Simulation summary

strontium hafnate (SrHfO₃) in R-3c
functional: DFT (r2SCAN)
lowest q = 0 optical phonon frequency ν_opt (minus sign if imaginary): -33.54 1/cm
orientationally averaged electronic relative permittivity ε_r,∞: 4.078
isotropically averaged refractive index n(λ → ∞): 2.019
n_e − n_o: -0.026

Sn₂GeSi₅ in P3m1, (0001)-plane biaxial strain: +0.8%
functional: OFR2
near-Fermi-level density of states (DOS, window half-width ≈ 0.2 eV): 0.069 states/eV per atom
strain energy per atom: 1.157 meV/atom
avg. in-plane stress (+ = tension): 1.282 GPa

GaB₇N₈ in P3m1
functional: DFT-PBEsol
frequency of the highest optical mode at Γ in the computed cell: 1097 1/cm
mixing energy relative to GaN and BN in the P63mc structure: 176.6 meV/atom

Pb₂ZnO₂I₂ in C2/m
functional: rVV10
remark: without LO-TO splitting
ω_max(Γ): 538 1/cm

ScPdCuNi₃ in R3m
functional: DFT (r2SCAN)
calculated density: 8.474 g/cm³
average nearest-neighbor distance ⟨d_NN⟩: 2.513 angstrom
unit-cell edge length a: 4.757 angstrom
c lattice constant: 11.73 angstrom
mean Ni–neighbor distance (6 nearest neighbors): 2.382 angstrom
mean Cu–neighbor distance (6 nearest neighbors): 2.389 angstrom

WMoIrAl in Pmmm
functional: TM
near-Fermi-level density of states (DOS, window half-width ≈ 0.2 eV): 0.469 states/eV per atom

Li₂MgSnSe₃S in P1
functional: DFT (r2SCAN)
calculated density: 3.551 g/cm³
average nearest-neighbor distance ⟨d_NN⟩: 2.477 angstrom
unit-cell edge length a: 5.885 angstrom
cell length b: 5.928 angstrom
c lattice constant: 7.055 angstrom
⟨d_NN⟩ (Sn site, 4-fold coordination): 2.508 angstrom

BaCuGa₃ in I4mm
functional: DFT (r2SCAN)
V/N: 21.3 A^3/atom